Simulation summary

GFN1-xTB (tight binding) gives Si₅C₃Ge₂ (R3m, No. 160) (+2.25% shear strain between [0001] and [1-100]) a theoretical band-gap energy of 0.00 eV.
DFT (PBE) predicts that ZrSi₂O₆ (C222, No. 21) (at 2 GPa) has a theoretical minimum direct band gap of 5.377 eV.
PET-OMAD-S (machine-learned potential) gives AuCuSn₂ (P3̄m1, No. 164) (-1.5% uniaxial strain along [0001]) an elastic strain energy of 1.447 meV atom⁻¹ and a σ_uniaxial (tensile > 0) of -1.581 GPa.
RPBE predicts that InAsAlN₃ (P2₁, No. 4) (remark: doubtful) has an electron effective mass m* of 0.61 mₑ.